First-principles data

## CrO5Pb2 in #12, Tl-on-Pb substitution (Tl_Pb)
r2SCAN results
defect's Huang-Rhys factor: 20.3
room-temperature width of the acceptor's emission band: 0.52 eV